Crystal	Space group	Method	Tuned short-range exact-exchange mixing parameter [%]	⟨r²⟩ − ⟨r⟩² of the Wannier function used for tuning [Å²]
Na2CdO2	Pna21	an optimally tuned hybrid (PBE-based)	25.4	1.14
tetragonal cesium sodium telluride (CsNaTe)	P4/nmm	an optimally tuned hybrid (PBE-based)	44.9	3.51